At the ωB97M-V/SMD//B3LYP-D4 with no outer waters level, [MnF<sub>3</sub>(OH)]²⁻ in aqueous solution (tetrahedral, sextet) shows an IAO partial charge of Mn of 1.42 e, a mean IAO partial charge on the F ligands of -0.86 e, an IAO charge on the hydroxide ligand of -0.83 e, a highest IAO charge on any H atom of 0.363 e and a net spin population (α − β) on Mn of 4.75.
According to r²SCAN-D4//PBE0-D3(BJ), the gas-phase reaction Ir(allyl)(C2H4)2 + NH3 → Ir(NH2)(C2H4)2 + propene (remark: not checked against measurements) has a molar enthalpy of reaction, Δ_rH_m, at 298 K of 104.9 kJ/mol.